formula & theory & remark & adsorption energy from the free atom (negative if bound) [eV] \\
\hline
a single Ru adatom on two layers of pseudomorphic Co on Rh(111) & r²SCAN+rVV10 & this method missed its lab check on metal adatoms; a lower site may have been missed; it's partly embedded in the top layer; functionals disagree on its spin; the added element's arrangement is assumed & -5.386 \\
adsorbed Co monomer on compressively strained Cu(110) (3%, biaxial) & r²SCAN+rVV10 & this method missed its lab check on metal adatoms & -3.750 \\